Simulation summary

Cu2Se in P-1 (element: Cu, temperature: 600, vacancies: 0) was studied in PET-MAD, by classical dynamics, where its log10 of Cu's tracer diffusion coefficient (or its upper limit) at 600 K in the perfect crystal, in dynamics under a universal potential equals -5.31 cm²/s.